Simulation summary

PET-OMAD-S (machine-learned potential) run on Cu4P3Se4 [P-1] finished: K0 = 43 GPa
r²SCAN run on ordered In0.2Ga0.2Al0.6P [R3m], +3.6% biaxial (0001) strain at constant perpendicular cell length finished: direction-averaged hole mass mh (harmonic mean) = 0.328 m_e, energy difference ΔE with respect to the unstrained lattice = 33.24 meV atom⁻¹, direction-averaged in-plane stress σip (positive for tension) = 6.417 GPa
PBEsol run on Y3Co7Ru2 [R-3m] finished: mean atomic volume = 14.3 A^3/atom
AM05 run on CaOF [C2/m] finished: formation energy from the elements = -3.16 eV per atom
r²SCAN+D3(BJ) run on WNb2S6 [P-6m2], at 0.5 GPa finished: N(E) within ~0.2 eV of EF = 0.573 states/eV per atom
HSE06 run on GeBi2Te4 [R-3m], R-3m atomic arrangement with 20% mixed pairs (remark: doubtful: it includes the strain energy of another functional's geometry) finished: relative energy vs. the R-3m ordering with 40% heteroatomic pairs = 17.76 meV atom⁻¹
PBEsol run on LaSnO [P4/nmm] finished: mean atomic volume = 22.6 A^3/atom
LDA run on BaPd4O8 [R-3m] finished: N(E) within ~0.4 eV of EF = 0.829 states/eV per atom